As measured, SiC (cubic, F-43m) has a smallest direct gap of 6.0 eV (300 K). Within HSE, 2H-SiC [P6₃mc, #186] is found to have a calculated smallest direct gap of 5.117 eV.
Within HSE, ScAl₂B₂N₅ [Imm2, #44] (in the GaAl₂B₂N₅ lattice) is found to have a lowest optical phonon at the zone centre (negative if imaginary) of 136.3 cm⁻¹.